DFT (r2SCAN) run on Ag2CdSnSe2S2 (C2), (130) slab finished: surface energy γ = 0.4 J m⁻²
DFT (r2SCAN) run on ScTiAs (P4/nmm) (remark: the magnetic order is undecided) finished: maximum local moment m_max = 0.41 μ_B, μ_0M = 0.00 T, magnitude of the spin polarization at the Fermi level = 0.00 %, magnetic energy difference ΔE = E_other − E_FM (lowest-energy other order) = -2 meV per magnetic atom